{"formula": "fluorite MgF2", "case": "uniaxially strained by -1% along [110]", "xc": "PET-OMAD-S (machine-learned potential)", "elastic strain energy [meV per atom]": 0.113, "uniaxial stress σ (positive in tension) [GPa]": -0.395}
{"formula": "B2 NiAl", "sg": "Pm-3m", "case": "-1.6% (111) biaxial strain", "xc": "EAM (force field)", "remark": "without LO-TO splitting", "highest Γ-point phonon frequency [cm^-1]": 347}
{"formula": "BiI", "sg": "Pm-3m", "xc": "PBE+D3(BJ)", "remark": "doubtful", "electronic density of states near the Fermi level (within about 0.2 eV) [states/eV per atom]": 0.782}
{"formula": "RuCoSnAl", "sg": "P4mm", "xc": "DFT (PBEsol)", "magnetization M [μB/atom]": 0.07}
{"formula": "Nb2S5", "sg": "I4/mmm", "case": "under an applied pressure of 7.5 GPa", "xc": "DFT (LDA)", "electronic density of states near the Fermi level (within about 0.2 eV) [states/eV per atom]": 0.378}
{"formula": "Rb4PtPdC4", "sg": "P-3m1", "xc": "PET-MAD-S 1.6 (machine-learned potential)", "cell volume per atom [A^3/atom]": 25.9}
{"formula": "Ba2SnTiO6", "sg": "P4/mmm", "case": "+0.5% (110) biaxial strain", "xc": "DFT (PBE)", "remark": "doubtful", "mh* (harmonic average over directions) [m₀]": 1.093}
{"formula": "PtCoGeSi", "sg": "P2_1", "xc": "DFT (r2SCAN)", "remark": "doubtful: it includes the strain energy of another functional's geometry", "formation enthalpy [eV/atom]": -0.19}
{"formula": "GaB5N4P2", "sg": "Amm2", "case": "under an applied pressure of 4.5 GPa", "xc": "r2SCAN+D3(BJ)", "computed lowest direct band-gap energy E_dir [eV]": 0.788}
{"formula": "In3Se2S", "sg": "Cm", "xc": "PBE+D3(BJ)", "average electron effective mass [m₀]": 0.09}
{"formula": "Hg3Se2Te", "sg": "Imm2", "xc": "Stillinger-Weber (force field)", "bulk elastic modulus [GPa]": 48}
{"formula": "Cu6FeGeS8", "sg": "F-43m", "case": "at 10 GPa", "xc": "DFT (PBEsol)", "electronic density of states near the Fermi level (within about 0.4 eV) [states/eV per atom]": 0.505, "spin polarization ratio near the Fermi energy [%]": 3.40}